Within PBE0-D3(BJ)/SMD//B3LYP-D4 with no outer waters, the aqueous conversion of [WF2(OH)4]²⁻ (octahedral, triplet) to [WO2F2]²⁻ (square planar, singlet) (balanced by liquid water) (remark: not checked against measurements) is found to have a standard Gibbs energy difference (products − reactants) at 25 °C of 11.0 kJ/mol.
interstitial O in amorphous In-Ga-Zn oxide (In:Ga:Zn = 2:1:3) (at a site where it rests at charge 0 as a peroxide ion, with O bonded to Ga at 1.91 Å, In at 2.38 Å, and O bonded to Zn at 2.01 Å, Zn at 2.02 Å, Zn at 2.15 Å, Fermi level at the conduction band minimum, against ½O2) was studied in DFT-HSE06 (remark: a learned potential made the glass; not checked against measurements, and a related check on crystals missed; one site in one model; includes a lasting rearrangement of the glass), where its charged-state formation energy (q = -2) equals -0.68 eV.
Within RPBE ΔSCF on r2SCAN+rVV10 geometries, a surface Ti atom (bonded to H and 5 N; 0.1 Å above the adsorbate-free surface's top heavy atom) beside the adsorbed product of the step SiH4 → SiH3* + H* on pristine TiN(100) (coverage 0.86 per nm²) (remark: its lab check passed, but had no case like this; the program warned about the relaxation's electronic state; the product may have lower forms) is found to have a ΔBE(Ti 2p3/2) vs. the substrate peak of 0.18 eV.
An O_i center in wurtzite AlN (P63mc, #186) (net spin 0 μB at charge 0 and 1 μB at charge -1) was studied in HISS (remark: one charge is never the lowest (negative U); one vibration describes it poorly; from an extrapolated curve; such values missed their lab check), where its S (q = -1, from the q = 0 geometry) equals 91.